compound & symmetry & method & remark & ΔE$_{f}$ [eV per atom] \\
\hline
ordered MgSe$_{0.6}$Te$_{0.4}$ & R3m & MACE-MPA-0 (machine-learned potential) & - & -1.10 \\
ordered Mg$_{2}$Ta$_{0.5}$Nb$_{0.5}$N$_{3}$ & C2 & PET-OMAD-S (machine-learned potential) & - & -1.20 \\
W$_{2}$IrCu & I4/mmm & DFT-PBEsol & - & 0.13 \\
MgZnP & C2/m & SCAN & doubtful: it includes the strain energy of another functional's geometry & -0.40 \\
ScHf$_{3}$Zr$_{2}$ & P$\bar{6}$2m & DFT-HSE06 & doubtful: it includes the strain energy of another functional's geometry & -0.02 \\
NaAg$_{2}$BiCl$_{6}$ & R3 & DFT-PBEsol & - & -0.96 \\
ordered In$_{0.25}$Ga$_{0.75}$P$_{0.5}$Sb$_{0.5}$ & C2 & DFT-r2SCAN & - & -0.32 \\
V$_{3}$TiRh$_{2}$ & P4mm & DFT (LDA) & - & -0.34 \\
barium triselenide (BaSe$_{3}$) & Cmcm & MS2 & doubtful: it includes the strain energy of another functional's geometry & -1.12 \\
MgCd3SeTe3 & Amm2 & DFT-HSE06 & doubtful: it includes the strain energy of another functional's geometry & -0.73 \\
Y6Zn3HgIn2 & I4mm & DFT-r2SCAN & - & -0.51 \\
TaV$_{2}$Ir$_{3}$Rh$_{3}$Zn$_{3}$ & Imm2 & DFT-PBEsol & - & -0.47 \\